[r²SCAN] CdGeAsP (space group #9), (110) surface plane, outermost layer half a layer of As, subsurface Cd and P and, on the other side, outermost layer half a layer of As, subsurface Cd: mean specific surface energy = 0.70 J/m², mean tensile surface stress averaged over in-plane directions = 2.0 N/m
[r²SCAN] In3S4 (space group #227), (111) surface plane, outermost layer In, subsurface In and 3 S and, on the other side, outermost layer In, subsurface 3 S: mean specific surface energy = 0.047 J/m², mean tensile surface stress averaged over in-plane directions = 1.5 N/m
[r2SCAN+rVV10] Hg2GeSiAs4 (space group #82), (101) surface plane, outermost layer As, subsurface Ge and, on the other side, outermost layer Hg, subsurface As: mean specific surface energy = 0.71 J/m², mean tensile surface stress averaged over in-plane directions = 0.0 N/m
[r²SCAN] Mo2Ir3B5 (space group #44), (031) surface plane, outermost layer Ir, subsurface B, Ir, B, Ir and 2 B and, on the other side, outermost layer B, subsurface Mo: mean specific surface energy = 3.25 J/m², mean tensile surface stress averaged over in-plane directions = 1.8 N/m
[r²SCAN] D022 NbAl3, (101) surface plane, outermost layer Al, subsurface Al and Nb and, on the other side, outermost layer Al, subsurface Nb: mean specific surface energy = 2.29 J/m², mean tensile surface stress averaged over in-plane directions = 1.5 N/m
[r²SCAN] ordered ScSe0.5S0.5 (space group #160), (0001) surface plane, outermost layer Sc, subsurface S and, on the other side, outermost layer Se, subsurface Sc: mean specific surface energy = 1.48 J/m², mean tensile surface stress averaged over in-plane directions = 0.2 N/m
[r²SCAN] Ni31Si12 (space group P321), (10-11) surface, ending in half a plane of Ni over Ni and, on the other side, ending in half a plane of Ni over NiSi: mean specific surface energy = 2.29 J/m², mean tensile surface stress averaged over in-plane directions = 2.4 N/m
[r²SCAN] CuMg2InS4 (space group #121), (110) surface plane, outermost layer CuInS2, subsurface S and, on the other side, outermost layer S, subsurface 2 Mg: mean specific surface energy = 0.60 J/m², energy of filled surface states above the top of the valence band = 0.11 eV, mean tensile surface stress averaged over in-plane directions = 0.0 N/m
[r²SCAN] cubic perovskite SrCoO3 (space group #221), (210) surface plane, outermost layer O (out of CoO2), subsurface Sr (out of SrO) and CoO2 and, on the other side, outermost layer O (out of SrO), subsurface CoO (out of CoO2) and SrO: mean specific surface energy = 1.03 J/m², mean tensile surface stress averaged over in-plane directions = 0.6 N/m
[r²SCAN] DyAgPb (space group #186), (10-12) surface plane, outermost layer Ag, subsurface Pb and, on the other side, outermost layer Pb, subsurface Dy2Ag: mean specific surface energy = 1.02 J/m², mean tensile surface stress averaged over in-plane directions = 1.0 N/m
[r²SCAN] Ba3Lu4O9 (space group #155), (01-12) surface plane, outermost layer BaO, subsurface O and, on the other side, outermost layer O, subsurface Ba: mean specific surface energy = 0.93 J/m², unoccupied surface-state depth (Ec − Ess) = 0.46 eV, mean tensile surface stress averaged over in-plane directions = 0.6 N/m
[r²SCAN] cubic Co2NbSn, (100) surface plane, outermost layer NbSn, subsurface 2 Co and, on the other side, outermost layer 2 Co, subsurface NbSn: mean specific surface energy = 2.16 J/m², mean tensile surface stress averaged over in-plane directions = 3.0 N/m
[r²SCAN] Ba5Ga2Al3Sn (space group P-6m2), (10-10) surface, ending in half a plane of Ba over 2 Al and, on the other side, ending in half a plane of Ba over Al: mean specific surface energy = 0.66 J/m², mean tensile surface stress averaged over in-plane directions = 0.5 N/m
[r²SCAN] YbCu4Cd (space group F-43m), (111) surface, ending in Cd over Cu and, on the other side, ending in 3 Cu over Yb: mean specific surface energy = 1.42 J/m², mean tensile surface stress averaged over in-plane directions = 0.4 N/m
[r²SCAN] Ti3IrPtIn3 (space group P-6), (11-20) surface, ending in half a plane of In over IrPt and, on the other side, ending in half a plane of In over In: mean specific surface energy = 1.65 J/m², mean tensile surface stress averaged over in-plane directions = 2.3 N/m
[r²SCAN] LaScNi2Ga2 (space group P-3m1), (10-10) surface, ending in half a plane of LaSc over NiGa: mean specific surface energy = 1.60 J/m², mean tensile surface stress averaged over in-plane directions = 0.9 N/m